1. trigonal CdMgLi4As2Te (P3m1, #156), neutral Te vacancy (V_Te), Te-rich: r²SCAN+rVV10 formation energy 4.26 eV
2. HfTiW2C4 (P-3m1), (10-12) surface: DFT (r2SCAN) vacuum work function 4.81 eV
3. orthorhombic TaHf4ScO12 (Cmm2, #35): hybrid DFT (HSE06) calculated band gap Eg 5.27 eV
4. tetragonal MoAl2O6 (P42/mnm, #136): DFT (r2SCAN) self-trapping energy EST for electrons 0.27 eV, depth of the electron polaron state below the conduction band minimum 1.05 eV
5. FeZr6Br12 (R-3): r²SCAN+rVV10 (remark: the magnetic order is undecided) magnetic moment 0.11 μB/atom
6. tetragonal Pt5HfSi (P4/mmm, #123), neutral Pt vacancy (V_Pt): r²SCAN with the RPA's correction Pt vacancy formation energy with RPA correction 2.08 eV
7. trigonal AlZn2Nb (P3m1, #156): DFT (r2SCAN) enthalpy of formation -0.16 eV atom⁻¹
8. trigonal La2RbTe3 (P-3m1, #164): DFT (r2SCAN) surface energy γ of the lowest-energy face in its most stable termination 0.38 J m-2, work function ϕ of the energetically favoured termination of the easiest-to-form crystal face 1.03 eV
9. CuGa2O2(AsO4) (C2/c), (11-1) surface: DFT (r2SCAN) γ_surf 0.66 J m-2
10. trigonal InGeAsO6 (P321, #150): r²SCAN+rVV10 density 6.47 g cm⁻³, energy relative to competing phases 30 meV/atom, cohesive energy 4.72 eV atom⁻¹
11. orthorhombic NbLi3O4 (Pmn21, #31): DFT (r2SCAN) density 3.31 g cm⁻³, cohesive energy 5.42 eV atom⁻¹
12. monoclinic Al2Ga7Ta3 (C2/m, #12): DFT (r2SCAN) density 9.65 g cm⁻³, energy relative to competing phases 8 meV/atom, cohesive energy 4.50 eV atom⁻¹, DOS at the Fermi level 0.15 per eV per atom
13. triclinic InSeO5H (P-1, #2), (100)-oriented surface, against: Si: r²SCAN+rVV10 (remark: about 0.9 eV less on a face of like energy) semilocal IP 9.82 eV, electron affinity χ from a semilocal functional 6.23 eV
14. trigonal Nd6CO7 (P312, #149): DFT (r2SCAN) (remark: 4f moments left out) maximum atomic magnetic moment μ_max 0.63 Bohr magnetons, saturation magnetization 0.00 T, E(lowest non-FM order) − E(FM) -27 meV per magnetic atom
15. triclinic Sn3Li2O7 (P-1, #2): r²SCAN+rVV10 enthalpy of formation -1.94 eV atom⁻¹
16. brookite TiO2 (Pbca): G0W0 with the Bethe-Salpeter equation (from r²SCAN) calculated optical band gap (G0W0-BSE) 3.63 eV, energy of the lowest-lying direct excitonic state at the G₀W₀+BSE level 3.63 eV, calculated binding energy of the exciton associated with the optical gap 0.29 eV [lab value: band gap 3.0 eV (brookite)]
17. Cd2CoTeO6 (P21/c): r²SCAN+U magnetic moment 0.00 μB/atom
18. monoclinic GeS2 (P21/c, #14), Ga-for-Ge substitution (Ga_Ge): derived from HSE06, and from the study of a defect (r²SCAN+rVV10, against HSE06's band edges, with one trapped carrier's self-interaction removed) impurity acceptor level depth, measured from the closest band edge 0.98 eV
19. hexagonal Be4Zr2H3 (P6/mmm, #191): DFT (r2SCAN) enthalpy of formation -0.33 eV atom⁻¹
20. Tl3GaTe4 (I-42m): r²SCAN+rVV10 volume per atom 32.1 Å^3/atom
21. monoclinic Ca8Ge11OsO32 (C2/m, #12): DFT (r2SCAN) shear elastic modulus 57 GPa, Young's modulus 152 GPa
22. monoclinic ScBiO3 (C2/c, #15): r²SCAN+rVV10 enthalpy of formation -2.61 eV atom⁻¹
23. MnTi23O48 (Cm): r²SCAN+U enthalpy of formation -3.23 eV atom⁻¹
24. CoSe2 (Pbcn): DFT (r2SCAN) bulk modulus 102 GPa
25. orthorhombic UPbO4 (Pbcm, #57): HSE06+D3 magnetic moment 0.00 μB/atom
26. monoclinic Bi2PbO4 (P2, #3): optB86b-vdW calculated band gap Eg 1.73 eV
27. MgNiIn4Al4F30 (P-1): hybrid DFT (HSE06) calculated band gap in the presence of spin-orbit coupling 3.39 eV
28. tetragonal AgPdTa (P4/nmm, #129), (001)-oriented surface: DFT (r2SCAN) vacuum work function 3.46 eV
29. trigonal Ta8Na3N12 (P-31m, #162): DFT (r2SCAN) (remark: the magnetic order is undecided) maximum atomic magnetic moment μ_max 0.04 Bohr magnetons, saturation magnetization 0.04 T, abs(P(EF)) 13 %
30. tetragonal FeBiO4 (I41md, #109): r²SCAN+U+rVV10 density 7.56 g cm⁻³, energy relative to competing phases 47 meV/atom
31. orthorhombic Sn3K2O7 (Pnma, #62): DFT (r2SCAN) enthalpy of formation -1.89 eV atom⁻¹
32. tetragonal Ta3P (I-42m, #121), (101)-oriented surface: r²SCAN+rVV10 γ_surf 2.79 J m-2